{"formula": "tetragonal Ca₂Pt₄GaSn₃", "sg": "P4̄m2, tetragonal", "case": "neutral Hᵢ, 30-atom cell", "xc": "DFT (PBEsol)", "density of states within about 0.4 eV of the Fermi level [states/eV per atom]": 0.456}
{"formula": "Sr3ZnN", "sg": "R-3m", "case": "Al substituting for Zn, 1 in 7", "xc": "r2SCAN+rVV10", "substitution energy [eV]": -0.19}
{"formula": "monoclinic ZrSi₂O₆", "sg": "C2/c, monoclinic", "case": "(001)-oriented surface, 5.1 Å film", "xc": "r2SCAN meta-GGA", "surface energy [J/m²]": 1.66}
{"formula": "tetragonal MgTi₄Rh₅", "sg": "P4/mmm, tetragonal", "case": "(110)-oriented surface, 8.8 Å film", "xc": "optB88-vdW", "remark": "doubtful: it includes the strain energy of another functional's geometry", "surface energy [J/m²]": 1.81}
{"formula": "tetragonal Sc₂NbZn", "sg": "P4/mmm, tetragonal", "case": "(110)-oriented surface, 4.3 Å film", "xc": "r2SCAN+SOC", "density of states within about 0.2 eV of the Fermi level [states/eV per atom]": 0.864}
{"formula": "Au₂Al", "case": "slab cut parallel to the (110) plane, about 8 Å thick, with In for the outermost Al", "xc": "DFT-LDA", "density of states within about 0.2 eV of the Fermi level [states/eV per atom]": 0.304}
{"formula": "Mn₅Ge", "case": "slab cut parallel to the (100) plane, about 7 Å thick", "xc": "r2SCAN meta-GGA", "remark": "doubtful", "work function [eV]": 4.31}
{"formula": "monoclinic HfZr₃Ir₄Ni₄", "sg": "Cm, monoclinic", "xc": "r2SCAN-L", "remark": "doubtful: it includes the strain energy of another functional's geometry", "energy of mixing from HfIrNi and ZrIrNi in the Cmcm structure [meV/atom]": 0.566}